Computed values

Q: What does RPBE give for Cl substituting for Al at the Σ5 (310)[001] symmetric tilt grain boundary in RuAl with the CsCl structure (area per solute atom of 0.84 nm²) (remark: not checked against measurements)?
A: The minimum segregation energy over all sites, relative to a substitutional site in bulk RuAl (negative if bound) is -1.86 eV.

Q: What does r2SCAN give for substitutional Al on Ru sites at the RuAl(110)/TiN(111) interface (N-terminated TiN) (one antisite atom per 1.64 nm², 13:21 coincidence of surface cells, 11.3° rotation, TiN strained by 1.7% and -1.2%) (remark: not checked against measurements; an idealized interface, with no sites tried inside the TiN)?
A: The minimum segregation energy over all sites, relative to a substitutional site in bulk RuAl (negative if bound) is -1.34 eV.